According to r2SCAN+rVV10, Y5GaTe4 [R-3m] has a theoretical band gap of 0.0 eV.
At the r2SCAN level, O6ReTl2 [#136] shows a shear modulus of 43 GPa and a Young's modulus of 116 GPa.